According to r²SCAN, SnTa4B3 (P63/mmc) has a colour CIELAB (L*) of 75, a colour CIELAB (a*) of -3, a colour CIELAB (b*) of 0.00 and a colour CIELAB (C*) of 3.

According to r²SCAN, HfAuN (R-3m) has a colour CIELAB (L*) of 79, a colour CIELAB (a*) of -8, a colour CIELAB (b*) of 15 and a colour CIELAB (C*) of 17.

According to r²SCAN, MgNi3Zn2 (P4/mmm) has a colour CIELAB (L*) of 80, a colour CIELAB (a*) of -2, a colour CIELAB (b*) of 16 and a colour CIELAB (C*) of 16.

According to r²SCAN, AuNi9Nb2 (P4/mmm) has a colour CIELAB (L*) of 84, a colour CIELAB (a*) of 1, a colour CIELAB (b*) of -1 and a colour CIELAB (C*) of 2.

At the r²SCAN level, Ga2ZnAg5 (Pbam) shows a colour CIELAB (L*) of 93, a colour CIELAB (a*) of 0.00, a colour CIELAB (b*) of 12 and a colour CIELAB (C*) of 12.

According to r²SCAN, Hf3TiN4 (R-3m) has a colour CIELAB (L*) of 95, a colour CIELAB (a*) of -1, a colour CIELAB (b*) of 12 and a colour CIELAB (C*) of 12.

According to r²SCAN, SnPd7Sb2Te2 (I4/mmm) has a colour CIELAB (L*) of 87, a colour CIELAB (a*) of -1, a colour CIELAB (b*) of 8 and a colour CIELAB (C*) of 8.

According to r²SCAN, Rh9LaBa2 (R-3m) has a colour CIELAB (L*) of 82, a colour CIELAB (a*) of -1, a colour CIELAB (b*) of 5 and a colour CIELAB (C*) of 5.

According to r²SCAN, GaRu5Sc2Si2 (P4/mbm) has a colour CIELAB (L*) of 73, a colour CIELAB (a*) of 0.00, a colour CIELAB (b*) of -2 and a colour CIELAB (C*) of 2.

According to r²SCAN, PtNiFeMo (I-4m2) has a colour CIELAB (L*) of 81, a colour CIELAB (a*) of 3, a colour CIELAB (b*) of -2 and a colour CIELAB (C*) of 3.

At the r²SCAN level, Sn2MgSr (Pnma) shows a colour CIELAB (L*) of 78, a colour CIELAB (a*) of -1, a colour CIELAB (b*) of -4 and a colour CIELAB (C*) of 4.

At the r²SCAN level, ZnCuTa (I4mm) shows a colour CIELAB (L*) of 71, a colour CIELAB (a*) of 7, a colour CIELAB (b*) of 1 and a colour CIELAB (C*) of 7.

At the r²SCAN level, Zn3Pt4Ca2Ge (P-4m2) shows a colour CIELAB (L*) of 82, a colour CIELAB (a*) of -1, a colour CIELAB (b*) of 5 and a colour CIELAB (C*) of 5.

According to r²SCAN, Al8MgLa3 (R3m) has a colour CIELAB (L*) of 86, a colour CIELAB (a*) of 0.00, a colour CIELAB (b*) of 2 and a colour CIELAB (C*) of 2.

According to r²SCAN, Zr4CuSe8 (F-43m) has a colour CIELAB (L*) of 67, a colour CIELAB (a*) of 1, a colour CIELAB (b*) of 10 and a colour CIELAB (C*) of 10.

At the r²SCAN level, Ca3Cu4 (Cmcm) shows a colour CIELAB (L*) of 86, a colour CIELAB (a*) of -1, a colour CIELAB (b*) of 11 and a colour CIELAB (C*) of 11.